First-principles data

compound, symmetry, case, theory, remark, result
atomic fluorine adsorbed on Si-terminated NiSi2(111), -, -, rev-vdW-DF2, -, zero-point energy change on adsorption 0.05 eV; net Bader charge on the adsorbate -0.86 e; work function change on adsorption (one adsorbate per 1.15 nm²) 0.24 eV; highest harmonic wavenumber of the adsorbate 614 cm-1
polar orthorhombic (Pca21) ZrO2 with Bi on 18.8% of the cation sites and compensating vacancies on 4.69% of the O sites, -, "zero stress, single Zr26Bi6O61 SQS, homogeneous polarization switching via Pbcm, O ions crossing the cation planes", r2SCAN+rVV10, a more distorted form of the stress-free polar phase is lower, mean travel of the anions relative to the cations 0.741 Å; effective charge of an anion over its travel -2.10 e
"gaseous 2,2,6,6-tetramethyl-3,5-heptanedione (enol) (Hthd)", -, "C atom (bonded to 4 C; C-C 1.53 to 1.54 Å), isolated-molecule calculation", RPBE ΔSCF on r2SCAN+rVV10 geometries, -, "core-level C 1s binding energy (from the vacuum level, calibrated to one measured line) 290.65 eV; core-level C 1s binding-energy shift (relative to C bonded to 4 H in gaseous CH4) -0.19 eV"
Al3Ni2, P-3m1, interstitial Ni (Ni_i), PBEsol, not checked against measurements, effective formation energy (stoichiometric crystal at 300 °C) 0.53 eV
germanium (100) surface in the 2×1 reconstruction with one hydrogen atom at each end of every dimer, -, "etch step (*Ge)GeF3 + HCl(g) → *GeH + GeClF3(g) (HCl breaking the last Ge-Ge back bond; once the site has reacted with 2 HF), 1.28 nm² surface cell", r2SCAN+rVV10, "its k-points omit Γ, so the gap may be too wide; may include the relief of strain in an etched pit; other bonds change too", "highest occupied level of the slab (after the step, with any gaseous product gone, relative to vacuum) -4.81 eV; lowest unoccupied level of the slab (after the step, with any gaseous product gone, relative to vacuum) -3.44 eV"
the reaction CH3C(CH2)CH3* → CH3C(CH)CH3* + H* on Ru(10-15), -, -, harmonic transition-state theory on RPBE//rev-vdW-DF2, -, "log10 of the forward rate constant in s⁻¹ (200 °C) 7.7; log10 of the forward rate constant in s⁻¹ (300 °C) 8.6; log10 of the forward rate constant in s⁻¹ (400 °C) 9.2; log10 of the backward rate constant in s⁻¹ (300 °C, per site at unit coverages) 7.0; log10 of the reaction probability per collision from the gas (300 °C) -2.4"
gas-phase dissociation La(OMe)2 → La(OMe) + OCH3, -, -, r2SCAN-D4//ωB97X-D3(BJ), not checked against measurements, bond dissociation energy at 0 K 4.50 eV
"HCHO on Si(100)-(2×1) where every dimer carries one OH on one atom and one H on the other, the OH always on the same side of the row", -, "coverage 0.85 per nm², reacted: its O on 1 Si, its C on 1 Si, inserted into a surface bond, and in the surface 1 Si-Si bond opened", ωB97M-V//r2SCAN+rVV10, not checked against measurements; other products may be lower, reactive adsorption energy from the gas (negative if exothermic) -2.10 eV
RuAl (CsCl structure) Σ3 (111)[1-10] STGB containing Co substituted for Ru, -, solute coverage 1.62 atoms/nm², r2SCAN, the functionals differ on the solute's moment, magnetic moment of the Co solute 1.13 μB
hexagonal BN, -, "Mg-on-B substitution (Mg_B), at the measured lattice, charge -1, atom: N with 2 B at 1.39 Å and 1 Mg at 1.88 Å, 1.7 Å from the defect", r2SCAN, -, Bader charge of N (ground state) -2.20 e; change in the Bader charge of N (from the perfect crystal) 0.02 e
hydrogen–osmium neutral-atom pair in isolation, -, "lowest state found, E_int/Vnn, with Vnn the nuclear repulsion energy", scalar-relativistic r2SCAN, "not checked against measurements; lacks spin-orbit coupling, which matters here", screening function (0.45 Å apart) 0.0738; screening function (0.5 Å apart) 0.0600; screening function (0.6 Å apart) 0.0397; screening function (0.7 Å apart) 0.0262; screening function (0.8 Å apart) 0.0169; screening function (0.9 Å apart) 0.0103
diamond (C), -, "Au at a substitutional site (Au_C), -1 charge state with 2 unpaired e⁻", PBEsol, "rough, as its spin state depends on the k-points", distance from Au to C (the nearest C) 1.88 Å; stretching force constant between Au and C (the nearest C) 28.4 eV/Å²; distance from Au to C (the 2nd to 4th nearest C) 1.90 Å; stretching force constant between Au and C (the 2nd to 4th nearest C) 24.4 eV/Å²
the gas-phase ion-pair formation e⁻ + InH2Et → InHEt⁺ + H⁻ + e⁻, -, -, PBE0-D3(BJ)//ωB97X-D3(BJ), not checked against measurements, thermochemical threshold energy at 0 K 8.42 eV
a-SiO2 with a surface OH coverage of 4.1 per nm², -, "reaction O-H* + AlMe2(OiPr) → O-AlMe2* + iPrOH (AlMe2(OiPr) = isopropoxodimethylaluminium) at a full inhibitor layer of bis(dimethylamino)dimethylsilane (bound by SiMe2(NMe2)2 + H* → SiC4H12N* + C2H7N; 2.1 per nm²), less one molecule per cell,, at a gas pressure of 10 Pa, in a 1.45 nm² simulation cell", transition-state theory on optB88-vdW//r2SCAN+rVV10, not checked against measurements; one patch of a glass that a learned potential made; the reference layer relaxed to a lower form; the slab has a lower form; with estimated vibrations, Arrhenius activation energy of the reaction from the adsorbed state (250 °C) 0.68 eV; log10 of the rate constant of the reaction from the adsorbed state in s⁻¹ (250 °C) 6.5; log10 of the reverse rate constant in s⁻¹ (250 °C) 5.6; Arrhenius activation energy of desorption of the gaseous product (250 °C) 1.41 eV; log10 of the rate constant of desorption of the gaseous product in s⁻¹ (250 °C) 3.4; log10 of the reaction probability per collision (250 °C) -0.1
CH2CCCHCHCHCO/Rh(211) adsorption system, -, -, r2SCAN+rVV10//rev-vdW-DF2, the same calculation in rev-vdW-DF2 missed its lab check; the slab's lower magnetic state isn't used, "formation energy (against CH4(g), H2O(g) and H2(g)) 7.13 eV"
monoclinic As2Se3, P21/c, interstitial W, r2SCAN+rVV10, -, Bader charge of the W atom (defect charge +3) 1.28 e; Bader charge of the W atom (defect charge +2) 1.25 e; Bader charge of the W atom (defect charge +1) 1.22 e; Bader charge of the W atom (defect charge 0) 1.17 e; Bader charge of the W atom (defect charge -2) 1.21 e
amorphous InGaZnO4 (cooled at 270 K/ps), -, "Ga atom (bonded to 4 O at 1.84 to 1.92 Å), defect-free, quenched sample 5", HSE06 on r2SCAN geometries, such values missed their lab check; a learned potential made the glass, quadrupole coupling C_Q of ⁷¹Ga 24.4 MHz
"wurtzite AlN alloyed with Ca and Zr at 4.17% and 4.17% of the cation sites, respectively", -, "zero external stress, random alloy modelled by one Al44Ca2Zr2N48 SQS, no domain walls", PBEsol, not checked against measurements, "piezoelectric constant e33 1.81 C/m²; piezoelectric constant e31 -0.66 C/m²; piezoelectric constant e15 -0.35 C/m²; piezoelectric constant e31,f of a clamped film -1.35 C/m²"
Pt on free-standing pristine 1L h-BN under +6% biaxial strain (tensile), -, -, rev-vdW-DF2 on r2SCAN+rVV10 geometries, not checked against measurements, barrier to pass through the sheet from where it lands 3.65 eV
beta-Si3N4, P63/m, "B–C complex (B_Si–C_N), charge -1, spin 1/2, on the N site with 3 Si at a mean 1.73 Å, about Cs symmetry, nucleus: N with 3 Si at 1.73 to 1.74 Å, 2.86 Å from the atom with the most spin, mean of 2 alike", r2SCAN on HSE06 geometries, in a test radical the isotropic part was over 25% off the all-electron value, isotropic ¹⁴N hyperfine coupling a 7.49 MHz; axial ¹⁴N hyperfine coupling b (A∥ = a + 2b) 3.08 MHz
zinc-blende Si0.5Ge0.5, F-43m, "Pt-on-Si substitution (Pt_Si), atomically ordered alloy, net magnetization 1 μB/cell (q = -1), 0 μB/cell (q = -2)", HSE06, the same atoms are lower as another defect; the spin is unsure, transition level above valence band (-1/-2) 1.08 eV; transition level below conduction band (-1/-2) 0.01 eV
P42/nmc tetragonal HfO2 containing 6.25% scandium and 3.12% tungsten on the metal sites, -, "fully relaxed, single Hf29Sc2WO64 SQS", PBEsol, the same calculation in r2SCAN+rVV10 missed its lab check; linear only in small fields; functionals disagree widely, mean static permittivity (at fixed strain) 73.7; lowest principal static permittivity (at fixed strain) 19.7; middle principal static permittivity (at fixed strain) 83.9; highest principal static permittivity (at fixed strain) 117.6
interstitial H near the interface of nitrided SiO2 on 4H-SiC(11-20), -, "within amorphous SiO2, 1.5 Å off interface 2, attached to 1 N in charge state q = +1, to 1 Si in charge state q = -1", r2SCAN, one site in one model; the defect moves or rebonds away from this site; its depth differs with its charge; the same calculation in HSE06 missed its lab check, effective correlation energy U (charge 0) -1.75 eV
polar orthorhombic (Pca21) Hf0.5Zr0.5O2 with Sn on 6.25% of the cation sites, -, "(001) film at -2% biaxial strain, one quasi-random Hf15Zr15Sn2O64 cell, single domain, axis 1 the long one and 3 along the polarization as counted from fluorite", r2SCAN, not checked against measurements, elastic constant C11 434 GPa; elastic constant C22 408 GPa; elastic constant C33 419 GPa; elastic constant C23 148 GPa; elastic constant C13 127 GPa; elastic constant C12 188 GPa
monoclinic HfO2, -, "Se-on-O substitution (Se_O), O site, CN = 3 (Hf), d_avg = 2.08 Å, M = 0 μB (q = +6), 1 μB (q = +5), metastable at q = +5", r2SCAN, it has rearranged away from the named sites; one charge is never the lowest (negative U); an unsure charge correction; such energies were too low in their lab check, vertical emission energy if radiative (electron capture at charge +6) 2.21 eV
gas-phase reaction e + PClBr2 → PBr2 + Cl⁺ + 2e, -, -, ωB97M-V//ωB97X-D3(BJ), not checked against measurements, thermochemical threshold energy at 0 K 16.25 eV
amorphous phase of In-Ga-Zn-O with 4:1:1 cation stoichiometry, -, "O atom (bonded to 3 In and 1 Ga at 2.09 to 2.30 Å), pristine structure from quench run 1", LAK on r2SCAN geometries, "such values missed their lab check; a learned potential made the glass; the sign means little, as η is near 1", quadrupole coupling C_Q of ¹⁷O 3.29 MHz
argon–bismuth neutral-atom pair in isolation, -, lowest-energy spin-unrestricted solution found, scalar-relativistic r2SCAN, -, net number of unpaired spins (1.3 Å apart) 1; net number of unpaired spins (1.4 Å apart) 1; net number of unpaired spins (1.5 Å apart) 1; net number of unpaired spins (1.6 Å apart) 1; net number of unpaired spins (1.8 Å apart) 1; net number of unpaired spins (2 Å apart) 1
gaseous BF(NH3), -, name: amminefluoroboron, binary-encounter-Bethe (BEB) theory on Hartree-Fock orbitals with an ωB97M-V threshold, not checked against measurements, peak total electron-impact ionization cross section 5.92 Å²; electron energy at the peak of the ionization cross section 82 eV
Σ11(332)[1-10] symmetric tilt GB in fcc Cu, -, -, PBEsol, the same calculation in r2SCAN missed its lab check, grain boundary energy 0.807 J/m²
a (100) superlattice of rutile TiO2 and SiO2, -, "2 and 2 cation planes in turn, stress-free, space group Pmn21", LDA, not checked against measurements, theoretical band gap 1.63 eV
interstitial hydrogen in amorphous indium gallium zinc oxide (In:Ga:Zn = 3:1:2), -, "q = -1, d(H–In) = 1.74 Å, d_min(H···O) = 2.37 Å", r2SCAN, a learned potential made the glass; this method's wavenumbers just missed their lab check, highest harmonic wavenumber of H 1690 cm-1; Bader charge of H -0.37 e